Task: estimate the hybrid DFT (HSE06) result for a rhodium atom occupying a zirconium lattice site in HfZrO4 in Cmmm, orthorhombic (μi = μi(pure element) for every species) (remark: an unsure finite-size correction; a hybrid suits this metal reservoir poorly; not checked against measurements).
Answer: E_form at the VBM (q = -5) 29.32 eV